Simulation summary

We ran DFT-LDA on NiAs-type AlAs (space group P63/mmc, #194) (-2% (0001) biaxial strain) and found that its calculated bandgap energy is 0.00 eV. In experiments on unstrained AlAs (cubic, F-43m), the band gap is 2.16 eV (indirect).